First-principles data

Ba3Sn2O7 (Cmmm), -2.4% biaxial strain in the (100) plane, other dimensions held | DFT-PBEsol | computed E_g^dir: 2.118 eV
Ba2CdN2 (I4/mmm), +1% uniaxial strain along [110] | GLLB-SC | computed E_g^dir: 1.592 eV
CaZnSSe (P63mc, #186) | vdW-DF-C09 | computed E_g^dir: 1.740 eV
ordered W0.75Mo0.25O3 (I4mm, #107), -1.2% uniaxial strain along [100] | GW (G0W0@r2SCAN) | computed E_g^dir: 1.129 eV | optical transition energy (median): 5.534 eV